Calculated properties

amorphous SiO2 with a methylated surface, used as a model of SiOCH, having 2.8 Si-CH3 and 1.4 OH per square nanometer, reaction O-H* + Ru(tmm)(CO)3 → O-Ru(CO)3(tmm·H)* (Ru(tmm)(CO)3 = tricarbonyl(trimethylenemethane)ruthenium) at a full inhibitor layer of (dimethylamino)dimethyl(octyl)silane (bound by SiMe2(nOct)(NMe2) + H* → SiC10H23* + C2H7N; 0.7 per nm²), supercell area of 1.45 nm² by optB88-vdW//r2SCAN+rVV10 (remark: not checked against measurements; one patch of a glass that a learned potential made; the slab may have a lower form) -> transition-state energy relative to the separated reactants 1.89 eV, transition-state energy relative to the adsorbed state 2.62 eV, TS energy on the inhibited surface relative to that on the uninhibited surface, each at its best site 1.67 eV, ΔEr for forming the adsorbed products from the non-interacting reactants 1.06 eV
the gas-phase dissociation LuMe3 → LuMe2 + CH3 by PBE0-D3(BJ)//ωB97X-D3(BJ) (remark: not checked against measurements) -> bond dissociation energy at 0 K 2.71 eV
gaseous Ni(OH), name: hydroxonickel by ωB97M-V//ωB97X-D3(BJ) (remark: a ground state's spin is unsure) -> Ni 4s character of the excess-electron orbital in the relaxed anion 66 %, O 2p character of the excess-electron orbital in the relaxed anion 8 %, excess-electron MO fraction outside the free atoms' occupied AO shells (optimized anion) 21 %, √⟨r²⟩ of the excess-electron orbital at the anion's equilibrium structure 2.2 angstrom
monoclinic ZrO2 (space group P21/c), Cu on Zr's site, charge -2, spin 1/2, about C1 symmetry, nucleus: Zr with 7 O at 1.99 to 2.29 Å, 3.75 Å from the atom with the most spin by HSE06 (remark: hardly checked against measurements for such a metal; the isotropic part is numerically unsure by about 3 MHz; the isotropic part lacks core polarization) -> isotropic hyperfine parameter a for zirconium-91 -4.24 MHz
aqueous half-reaction [SnF2(OH)2(H2O)2] + 2 e⁻ ⇌ [SnF2(OH)2]²⁻ + 2 H2O by PBE0-D3(BJ)/SMD//B3LYP-D4 with no outer waters and a literature proton hydration energy (remark: the same calculation in ωB97M-V/SMD missed its lab check; the method's mean absolute error on like measurements is 0.38 V) -> E°_red (vs. SHE) -0.44 V
reaction Al(CH3CH(CH2)CH3)3(g) + CoCp(CO)2(g) → CoAl(s) + CpH(g) + CH3CH(CH3)CH3(g) + 2 CH3C(CH2)CH3(g) + 2 CO(g) by optB88-vdW//rev-vdW-DF2 (remark: this method missed its lab check, putting depositions too far uphill) -> electronic energy change of the reaction, ΔE 1.31 eV, Gibbs reaction energy at 200 °C, all gases at 1 bar each -1.75 eV, Gibbs reaction energy at 300 °C, all gases at 1 bar each -2.34 eV, Gibbs reaction energy at 400 °C, all gases at 1 bar each -2.91 eV
Rh(CH2CHCH2)3 on the (211) surface of rhodium by rev-vdW-DF2 (remark: some starts fell apart, so it may be short-lived) -> shortest bond between an Rh atom of the adsorbate and an Rh atom of the surface 2.63 angstrom, d_min(C–Rh), adsorbate C to surface Rh 2.07 angstrom, d_min(H–Rh), adsorbate H to surface Rh 1.93 angstrom, longest Rh-C bond length in the adsorbate 2.23 angstrom, maximum C–C bond distance in the adsorbate 1.49 angstrom, C-H bond length of the adsorbed species 1.14 angstrom
clean (100) surface of TiN, reaction [C4H10O3Si]H* + MoCl5 → [C4H10O3Si]MoCl4* + HCl at a full inhibitor layer of butyltrihydroxysilane (bound by Si(nBu)(OH)3 → SiC4H11O3* + ½ H2; 5.6 per nm²), less one molecule per cell,, 1.78 nm² surface unit cell, gas-phase pressure of 10 Pa by transition-state theory on r2SCAN+rVV10 (remark: not checked against measurements; the adsorbed precursor is ionized, so this holds only at about one per cell; with estimated vibrations) -> lg(r_net / s⁻¹) per site, competing pathways excluded, T = 250 °C 0.2, lg(r_net / s⁻¹) per site, competing pathways excluded, T = 400 °C 0.5, lg(r_net / s⁻¹) per site, competing pathways excluded, T = 550 °C 0.1
CH3C(CH2)CHC(CH3)CH2O* → CH3C(CH)CHC(CH3)CH2O* + H* on Ru(0001) by r2SCAN+rVV10//rev-vdW-DF2 (remark: not checked against measurements) -> reaction energy with each species adsorbed separately -0.58 eV
Cp adsorbed on Ni(111) by rev-vdW-DF2 (remark: this method missed its lab check) -> ΔEf [CH4(g)/H2(g) reference] 4.16 eV
C-type Y2O3, native O interstitial (O_i), most favourable atomic arrangement for each defect charge by DD-r2SCAN (remark: not checked against measurements) -> defect relaxation volume for q = 0 7.3 Å³, lowest (most negative or least positive) strain derivative of the formation energy among defect orientations, (001) biaxial tension, q = 0 -96 meV/%, largest (most positive or least negative) strain derivative of the formation energy among defect orientations, (001) biaxial tension, q = 0 -46 meV/%, lowest slope of formation energy vs. tensile strain among defect orientations, uniaxial stress along [110], charge 0 -75 meV/%, highest slope of formation energy vs. tensile strain among defect orientations, uniaxial stress along [110], charge 0 10 meV/%
amorphous In-Ga-Zn oxide (In:Ga:Zn = 1:3:2), O atom (bonded to 1 In and 2 Ga at 1.82 to 2.36 Å), defect-free, quenched sample 4 by r²SCAN (remark: such values missed their lab check; a learned potential made the glass; the sign means little, as η is near 1) -> nuclear quadrupole coupling constant C_Q of ¹⁷O -4.74 MHz, quadrupole asymmetry parameter η 0.92
gas-phase reaction TeH(OEt) → TeH2 + MeCHO by transition-state theory on ωB97M-V//PBE0-D3(BJ) (remark: not checked against measurements) -> log10 k∞ (s⁻¹) at 200 °C -15.1, log10 k∞ (s⁻¹) at 300 °C -10.1, log10 k∞ (s⁻¹) at 400 °C -6.6
the reaction CHCC* → CH* + C2* on W(110) by harmonic transition-state theory on r2SCAN+rVV10//rev-vdW-DF2 (remark: the same calculation in rev-vdW-DF2 missed its lab check on barriers) -> log10 of the forward rate coefficient in s⁻¹ at 200 °C 9.8, log10 of the forward rate coefficient in s⁻¹ at 300 °C 10.4, log10 of the forward rate coefficient in s⁻¹ at 400 °C 10.8, common logarithm of the rate constant of the back reaction in s⁻¹ per site, at 300 °C and unit coverages -2.6
gaseous TaCl4(NC4H8)⁻, doublet, anion of: tetrachloro(pyrrolidino)tantalum by ωB97X-D3(BJ) -> maximum Cl-Ta-N angle 110 °
ordered Hf0.5Zr0.5O2 (space group P-1, triclinic), In at the Zr position (In_Zr), ordered alloy by HSE06 -> closest indium–oxygen distance, charge state +2 2.07 angstrom, In off-site displacement, q = +2 0.29 angstrom, closest indium–oxygen distance, charge state +1 2.09 angstrom, In off-site displacement, q = +1 0.22 angstrom, closest indium–oxygen distance, charge state -1 2.11 angstrom, In off-site displacement, q = -1 0.04 angstrom
intermediate in the gas-phase reaction RhCl(CO)2 + Si2H6 → Rh(SiH3)(CO)2 + SiH3Cl, singlet, whose only reacting bonds are the old Rh-Cl and the new Rh-Si, off the path by r2SCAN-D4//ωB97X-D3(BJ) (remark: not checked against measurements) -> enthalpy relative to the separated reactants at 298 K -123.7 kJ mol⁻¹
reaction Ni(Me-amd)* → Ni* + Me-amd* on Ni-terminated δ-Ni2Si(100) (axes b < a < c), Me-amd: N,N'-dimethylacetamidinate by harmonic transition-state theory on rev-vdW-DF2 (remark: this method missed its lab check on barriers) -> log10 of the forward rate coefficient in s⁻¹ at 200 °C 8.8, log10 of the forward rate coefficient in s⁻¹ at 300 °C 9.5, log10 of the forward rate coefficient in s⁻¹ at 400 °C 10.0, common logarithm of the rate constant of the back reaction in s⁻¹ per site, at 300 °C and unit coverages 10.2
gas-phase reaction MoO2(tBu-amd)2 + NH3 → MoO2(NH2)(tBu-amd) + HtBu-amd, tBu-amd: N,N'-di-tert-butylacetamidinato by PBE0-D3(BJ) -> transition-state imaginary wavenumber (magnitude) 1032 cm⁻¹, breaking N-H bond length in the transition state 1.231 angstrom, breaking Mo-N bond length in the transition state 3.225 angstrom, N-H distance of the forming bond at the TS 1.343 angstrom, Mo-N distance of the forming bond at the TS 2.151 angstrom
Ge–H bond scission by OH⁻(aq) in the GeH(GeH3)2-H cluster model of germanium, adduct-free direct pathway, 1 M etchant, 4 added explicit waters by PBE0-D3(BJ)/SMD//B3LYP-D4 (remark: this method missed its lab check; no saddle was found, so a constrained structure stands in for it) -> free energy of TS1 (forming Ge-O, breaking Ge-H) relative to isolated reactants at 25 °C 122.8 kJ mol⁻¹
InGaZnO4 in the amorphous phase, O atom (bonded to 2 Ga and 1 Zn at 1.87 to 2.00 Å), quenched sample no. 1, free of defects by r2SCAN with semicore states (remark: such values missed their lab check; a learned potential made the glass) -> nuclear quadrupole coupling constant C_Q of ¹⁷O 5.45 MHz
sapphire (Al2O3), H–H defect pair (H_i–H_i), charge +1, spin 1/2, about C1 symmetry, nucleus: O with 4 Al at 1.88 to 2.01 Å and 1 H at 1.93 Å, 1.93 Å from the atom with the most spin by PBEsol on HSE06 geometries (remark: this charge is never the stable one) -> ¹⁷O hyperfine coupling (Axx + Ayy + Azz)/3 -32.1 MHz, ¹⁷O anisotropic hfi parameter (A∥ − a)/2 -11.5 MHz, nuclear quadrupole coupling constant of ¹⁷O 1.96 MHz, Voronoi spin population of the atom 0.067 electrons
reaction IrCl(CO)3* + B* → Ir(CO)3* + BCl* on the Ir(111) surface by harmonic transition-state theory on r2SCAN+rVV10//rev-vdW-DF2 (remark: the same calculation in rev-vdW-DF2 missed its lab check on barriers) -> log10 of the forward rate coefficient in s⁻¹ per surface site at 200 °C, for unit coverages of the reactants 5.2, log10 of the forward rate coefficient in s⁻¹ per surface site at 300 °C, for unit coverages of the reactants 6.5, log10 of the forward rate coefficient in s⁻¹ per surface site at 400 °C, for unit coverages of the reactants 7.4, common logarithm of the rate constant of the back reaction in s⁻¹ per site, at 300 °C and unit coverages 0.4
neutral Ni atom interacting with a neutral Y atom in vacuum, best candidate found for the electronic ground state by scalar-relativistic r2SCAN -> gap from the lowest to the next electron configuration found with the atoms 0.4 Å apart 0.59 eV, gap from the lowest to the next electron configuration found with the atoms 0.45 Å apart 0.69 eV, gap from the lowest to the next electron configuration found with the atoms 0.5 Å apart 0.96 eV, gap from the lowest to the next electron configuration found with the atoms 0.6 Å apart 0.11 eV, gap from the lowest to the next electron configuration found with the atoms 0.7 Å apart 0.37 eV, gap from the lowest to the next electron configuration found with the atoms 0.8 Å apart 0.40 eV